[r2SCAN shifted to the HSE06 gap] tetragonal BaIn2O6Sr2 [I4mm, tetragonal]: long-wavelength index of refraction = 1.94, high-frequency dielectric constant ε∞ = 3.78, index of refraction n for 589 nm light = 2.01, birefringence Δn at long wavelengths = 0.031, refractive-index anisotropy at 589 nm = 0.042, direct optical absorption onset E_onset at 1 μm⁻¹ = 3.09 eV
[r2SCAN+U+rVV10 shifted to the HSE06 gap] CsFeInCl6 [C2]: long-wavelength index of refraction = 1.70, high-frequency dielectric constant ε∞ = 2.90, index of refraction n for 589 nm light = 1.73, birefringence Δn at long wavelengths = 0.013, refractive-index anisotropy at 589 nm = 0.017, Abbe number Vd = 33
[r2SCAN shifted to the HSE06 gap] monoclinic ordered Na1.5Li0.5PaS3 [C2/m, monoclinic]: long-wavelength index of refraction = 2.17, high-frequency dielectric constant ε∞ = 4.69, index of refraction n for 589 nm light = 2.34, birefringence Δn at long wavelengths = 0.120, refractive-index anisotropy at 589 nm = 0.176, direct optical absorption onset E_onset at 1 μm⁻¹ = 2.17 eV
[r2SCAN+rVV10 shifted to the HSE06 gap] orthorhombic CdS [Pmmn, orthorhombic]: long-wavelength index of refraction = 2.24, high-frequency dielectric constant ε∞ = 5.01, index of refraction n for 589 nm light = 2.43, birefringence Δn at long wavelengths = 0.092, refractive-index anisotropy at 589 nm = 0.094, direct optical absorption onset E_onset at 1 μm⁻¹ = 2.30 eV; vs experimental value: CdS (P63mc): size of the birefringence 0.017 (single crystal, at 1400 nm); CdS (wurtzite, P63mc): refractive index 2.529, electronic permittivity 5.4
[r2SCAN+rVV10 shifted to the HSE06 gap] rhombohedral C18H6Ca3O12 [R-3, rhombohedral]: long-wavelength index of refraction = 1.78, high-frequency dielectric constant ε∞ = 3.15, index of refraction n for 589 nm light = 1.82, birefringence Δn at long wavelengths = 0.392, refractive-index anisotropy at 589 nm = 0.444, Abbe number Vd = 22
[r2SCAN shifted to the HSE06 gap] triclinic B14Ba4O31Pb2Zn4 [P1, triclinic]: long-wavelength index of refraction = 1.74, high-frequency dielectric constant ε∞ = 3.02, index of refraction n for 589 nm light = 1.76, birefringence Δn at long wavelengths = 0.076, refractive-index anisotropy at 589 nm = 0.083, Abbe number Vd = 45
[r2SCAN shifted to the HSE06 gap] monoclinic BiF7Si [P2_1, monoclinic]: long-wavelength index of refraction = 1.55, high-frequency dielectric constant ε∞ = 2.41, index of refraction n for 589 nm light = 1.57, birefringence Δn at long wavelengths = 0.016, refractive-index anisotropy at 589 nm = 0.016, Abbe number Vd = 59
[r2SCAN+rVV10 shifted to the HSE06 gap] cubic ordered Rb0.25Na0.75CaBr3 [Im-3, cubic]: long-wavelength index of refraction = 1.73, high-frequency dielectric constant ε∞ = 2.99, index of refraction n for 589 nm light = 1.76, Abbe number Vd = 34, direct optical absorption onset E_onset at 1 μm⁻¹ = 5.72 eV, calculated blueshift of the absorption onset from the bandgap = 0.04 eV
[r2SCAN shifted to the HSE06 gap] rhombohedral Na8O18Si6Zr [R-3m, rhombohedral]: long-wavelength index of refraction = 1.59, high-frequency dielectric constant ε∞ = 2.51, index of refraction n for 589 nm light = 1.60, birefringence Δn at long wavelengths = 0.009, refractive-index anisotropy at 589 nm = 0.009, Abbe number Vd = 61
[r2SCAN+rVV10 shifted to the HSE06 gap] K3CeDy3S8 [R-3m]: long-wavelength index of refraction = 2.16, high-frequency dielectric constant ε∞ = 4.66, index of refraction n for 589 nm light = 2.29, birefringence Δn at long wavelengths = 0.176, refractive-index anisotropy at 589 nm = 0.246, direct optical absorption onset E_onset at 1 μm⁻¹ = 2.87 eV
[r2SCAN shifted to the HSE06 gap] orthorhombic BLaO5Te [Pbca, orthorhombic]: long-wavelength index of refraction = 1.94, high-frequency dielectric constant ε∞ = 3.76, index of refraction n for 589 nm light = 1.98, birefringence Δn at long wavelengths = 0.051, refractive-index anisotropy at 589 nm = 0.054, Abbe number Vd = 37
[r2SCAN shifted to the HSE06 gap] Dion–Jacobson BiNb2O7Rb: long-wavelength index of refraction = 2.10, high-frequency dielectric constant ε∞ = 4.41, index of refraction n for 589 nm light = 2.16, birefringence Δn at long wavelengths = 0.030, refractive-index anisotropy at 589 nm = 0.026, Abbe number Vd = 26
[r2SCAN shifted to the HSE06 gap] orthorhombic LiN4ReZn2 [Pmn2_1, orthorhombic]: long-wavelength index of refraction = 2.52, high-frequency dielectric constant ε∞ = 6.37, index of refraction n for 589 nm light = 2.69, birefringence Δn at long wavelengths = 0.108, refractive-index anisotropy at 589 nm = 0.138, Abbe number Vd = 11
[r2SCAN+rVV10 shifted to the HSE06 gap] triclinic C5H7N5O6 [P-1, triclinic]: long-wavelength index of refraction = 1.76, high-frequency dielectric constant ε∞ = 3.10, index of refraction n for 589 nm light = 1.80, birefringence Δn at long wavelengths = 0.479, refractive-index anisotropy at 589 nm = 0.529, Abbe number Vd = 25
[r2SCAN+rVV10 shifted to the HSE06 gap] trigonal Cl6HfPb [P-31c, trigonal]: long-wavelength index of refraction = 1.90, high-frequency dielectric constant ε∞ = 3.61, index of refraction n for 589 nm light = 1.95, birefringence Δn at long wavelengths = 0.083, refractive-index anisotropy at 589 nm = 0.098, Abbe number Vd = 24
[r2SCAN+rVV10 shifted to the HSE06 gap] monoclinic ordered Rb0.4Li0.6I [C2/m, monoclinic]: long-wavelength index of refraction = 1.83, high-frequency dielectric constant ε∞ = 3.36, index of refraction n for 589 nm light = 1.88, birefringence Δn at long wavelengths = 0.004, refractive-index anisotropy at 589 nm = 0.006, Abbe number Vd = 27
[r2SCAN+rVV10 shifted to the HSE06 gap] monoclinic AcCs3Pm2Te6 [C2/m, monoclinic]: long-wavelength index of refraction = 2.42, high-frequency dielectric constant ε∞ = 5.84, index of refraction n for 589 nm light = 2.69, birefringence Δn at long wavelengths = 0.110, refractive-index anisotropy at 589 nm = 0.201, direct optical absorption onset E_onset at 1 μm⁻¹ = 2.67 eV
[r2SCAN shifted to the HSE06 gap] rhombohedral Al3Mg2MoS8 [R-3m, rhombohedral]: long-wavelength index of refraction = 2.36, high-frequency dielectric constant ε∞ = 5.57, index of refraction n for 589 nm light = 2.47, birefringence Δn at long wavelengths = 0.104, refractive-index anisotropy at 589 nm = 0.143, Abbe number Vd = 15
[r2SCAN+rVV10 shifted to the HSE06 gap] C10H24N2O4 [C2/m]: long-wavelength index of refraction = 1.52, high-frequency dielectric constant ε∞ = 2.31, index of refraction n for 589 nm light = 1.53, birefringence Δn at long wavelengths = 0.091, refractive-index anisotropy at 589 nm = 0.097, Abbe number Vd = 65
[r2SCAN+U shifted to the HSE06 gap] monoclinic CrGaNa2O4 [P2/m, monoclinic]: long-wavelength index of refraction = 1.87, high-frequency dielectric constant ε∞ = 3.48, index of refraction n for 589 nm light = 1.90, birefringence Δn at long wavelengths = 0.113, refractive-index anisotropy at 589 nm = 0.124, Abbe number Vd = 39
[r2SCAN shifted to the HSE06 gap] monoclinic Ge2Li3PaSe6 [C2/m, monoclinic]: long-wavelength index of refraction = 2.98, high-frequency dielectric constant ε∞ = 8.88, index of refraction n for 589 nm light = 3.46, birefringence Δn at long wavelengths = 0.335, refractive-index anisotropy at 589 nm = 0.565, direct optical absorption onset E_onset at 1 μm⁻¹ = 2.16 eV
[r2SCAN+rVV10 shifted to the HSE06 gap] C11H16Cl2N2OPd [C2]: long-wavelength index of refraction = 1.74, high-frequency dielectric constant ε∞ = 3.02, index of refraction n for 589 nm light = 1.77, birefringence Δn at long wavelengths = 0.185, refractive-index anisotropy at 589 nm = 0.206, Abbe number Vd = 31
[r2SCAN shifted to the HSE06 gap] monoclinic ordered CuInTe0.5S1.5 [C2, monoclinic]: long-wavelength index of refraction = 2.90, high-frequency dielectric constant ε∞ = 8.43, index of refraction n for 589 nm light = 3.14, birefringence Δn at long wavelengths = 0.055, refractive-index anisotropy at 589 nm = 0.095, direct optical absorption onset E_onset at 1 μm⁻¹ = 1.08 eV
[r2SCAN+rVV10 shifted to the HSE06 gap] trigonal Br6HgNpSr [P312, trigonal]: long-wavelength index of refraction = 2.12, high-frequency dielectric constant ε∞ = 4.50, index of refraction n for 589 nm light = 1.92, birefringence Δn at long wavelengths = 0.020, refractive-index anisotropy at 589 nm = 0.053, direct optical absorption onset E_onset at 1 μm⁻¹ = 1.16 eV